DFT results

Sn₄S₅Te₃ (space group #8) | PBEsol | volume 26.4 Å³ per atom
HfZr3C4 (space group Cmmm), Mo substituting for Hf, under -2.4% of biaxial strain in the (110) plane, 1 in 4 | r2SCAN | substitution energy 2.01 eV
Ge₂Si₅ (space group #1), neutral vacant silicon site (Va_Si) (site 4 of 10), supercell of 28 atoms | LDA | computed gap between filled and empty levels 0.000 eV
Co₃W (space group #221), (111) face, d_slab = 8.3 Å | SevenNet-0 (machine-learned potential) | surface energy 2.60 J/m²
Ge₃Si₃C (space group #8) | GFN1-xTB (tight binding) | density of states within about 0.4 eV of the Fermi level 0.085 states/eV per atom
Ni3Ag (space group Pm-3m) | PBEsol | energy of formation 0.22 eV per atom
TiHfSi₄ (space group #22), tungsten-for-hafnium substitution (W_Hf), 1-in-6 replacement | PBE | lattice constant a 4.901 Å | lattice constant b 8.423 Å | lattice constant c 8.715 Å | mean distance from the doped site to its 10 nearest neighbours 2.697 Å | change in volume per atom -1.690 %
Zr₄HfN₅ (space group #87) | vdW-DF-C09 (remark: doubtful: it includes the strain energy of another functional's geometry) | energy of formation -2.26 eV per atom
CdI2-type TiTe₂, freestanding sheet, layer count 5 | rev-vdW-DF2 | density of states within about 0.2 eV of the Fermi level 0.493 states/eV per atom
GaNaSiGeO₆ (space group #5) | MACE-MPA-0 (machine-learned potential) | bulk modulus 101 GPa
TiZrN₂ (space group #166) | optB86b-vdW (remark: doubtful: it includes the strain energy of another functional's geometry) | energy of formation -1.92 eV per atom
Al3InP2AsSb (space group Pmm2) | PBE | energy of formation -0.36 eV per atom
zinc-blende InP (space group F-43m), Ga substituting for In, 1 in 16 | PET-MAD-S 1.6+D3(BJ) (machine-learned potential) | substitution energy -0.18 eV
Nb₂CN (space group #166), neutral vacant carbon site (Va_C), supercell of 28 atoms | PBE | density of states within about 0.4 eV of the Fermi level 0.365 states/eV per atom
CsRbTl2Cl6 (space group F-43m) | WC (remark: doubtful: it includes the strain energy of another functional's geometry) | energy of mixing from CsTlCl3 and RbTlCl3 in the Fm-3m structure 0.023 meV/atom
rock-salt ScN (space group #225), (001) face, d_slab = 6.8 Å | PBE | ionization potential 3.50 eV
SrNaAs (space group #189), (10-10) face, d_slab = 13.5 Å | PW91 (remark: doubtful: it includes the strain energy of another functional's geometry) | surface energy 0.66 J/m²
Ti₂GeSi₃ (space group #21), aluminum-for-silicon substitution (Al_Si) (next to 3 Ge, 6 Si and 5 Ti), 1-in-12 replacement | PBEsol | lattice constant a 8.293 Å | lattice constant b 8.597 Å | lattice constant c 4.834 Å | mean distance from the doped site to its 14 nearest neighbours 2.848 Å | change in volume per atom 1.058 %
BiSb₇Te₃Se₃ (space group #8) | PBE | volume 31.6 Å³ per atom
AuSn2 (space group Pbca), (100) surface, 6.9 Å film | PBEsol | density of states within about 0.2 eV of the Fermi level 0.476 states/eV per atom
PdCo (space group #59), (100) face, d_slab = 6.6 Å | r2SCAN | net moment 1.21 μB per atom
Bi₄SeS₅ (space group #11) | PET-OMat-S (machine-learned potential) | highest zone-centre vibration of the computed cell 283.5 cm⁻¹ | energy of mixing from Bi2Se3 and Bi2S3 in the Pnma structure 1.580 meV/atom
ZrHfSeS₃O₂, freestanding sheet | LDA (remark: doubtful: the cell and its end members may not have kept one structure) | energy of mixing from HfZrSeS5 and HfZrSeO5 as such sheets 181.2 meV/atom
B2 HfRu (space group Pm-3m), (110) surface, 11.3 Å film | PBE | work function 4.33 eV